Calculated properties

PET-OMAD-S (machine-learned potential) predicts that Ga2InPAs2 (P3m1) (+3% biaxial strain in the (0001) plane) has an energy relative to the unstrained cell of 17.11 meV/atom and a mean in-plane stress, positive in tension of 3.685 GPa. PET-OMat-S (machine-learned potential) predicts that Ag₃AsS₄ (Pmn2₁) ((100)-plane biaxial strain: +2%) has an energy relative to the unstrained cell of 4.080 meV/atom and a mean in-plane stress, positive in tension of 1.397 GPa. r2SCAN+D3(BJ) gives AsSb₅ (Cm) ((001)-plane biaxial strain: -0.8%) an energy relative to the unstrained cell of 0.550 meV/atom and a mean in-plane stress, positive in tension of -0.373 GPa. PET-OMat-S (machine-learned potential) gives Al7P4Sb3 (R3) (-1% biaxial strain in the (11-20) plane) an energy relative to the unstrained cell of 2.046 meV/atom and a mean in-plane stress, positive in tension of -1.366 GPa. Stillinger-Weber (force field) gives ordered Hg₀.₆Zn₀.₄Se (Cm) (+3% strain along [100], no Poisson relaxation) an energy relative to the unstrained cell of 6.244 meV/atom and a uniaxial stress, positive in tension of 2.597 GPa. PET-MAD-S 1.6 (machine-learned potential) predicts that Mo2VSi2 (P4/mbm) (+2.4% biaxial strain in the (001) plane, other dimensions held) has an energy relative to the unstrained cell of 22.23 meV/atom and a mean in-plane stress, positive in tension of 10.11 GPa. PET-OMat-S (machine-learned potential) gives CaSc₂O₄ (Pnma) (+5.4% [100]/[010] shear strain) an energy relative to the unstrained cell of 7.452 meV/atom and a shear stress of 3.636 GPa. DFT (r2SCAN) gives ordered ScTe₀.₅S₀.₅ (R3m) ((101̄0)-plane biaxial strain: -1%) an energy relative to the unstrained cell of 2.481 meV/atom and a mean in-plane stress, positive in tension of -1.814 GPa. DFT (r2SCAN) gives Ag2ZnSiO4 (Pc) (-0.8% biaxial strain in the (001) plane) an energy relative to the unstrained cell of 0.641 meV/atom and a mean in-plane stress, positive in tension of -0.860 GPa. DFT (r2SCAN) gives BaHfAsPO₈ (Cm) ((100)-plane biaxial strain: +2.4%) (remark: doubtful: two programs disagree under PBEsol) an energy relative to the unstrained cell of 7.907 meV/atom. DFT (r2SCAN) predicts that Sn₃Ge₁₂Pb (P3m1) (+1% strain along [112̄0], no Poisson relaxation) has an energy relative to the unstrained cell of 0.652 meV/atom and a uniaxial stress, positive in tension of 1.036 GPa. DFT (r2SCAN) gives InAl₄N₂P₃ (R3m) ((0001)-plane biaxial strain: +1%) an energy relative to the unstrained cell of 2.304 meV/atom and a mean in-plane stress, positive in tension of 2.162 GPa.